[r²SCAN] BaNiIrZn (space group R3m, no. 160): interband contribution to ε_2 at 3 eV = 13, interband contribution to ε_2 at 5 eV = 3.5
[r²SCAN] La3Zn2Al3 (space group Cmcm): real part of the dielectric function at 633 nm = -1.6, imaginary dielectric function ε_2(633 nm) = 25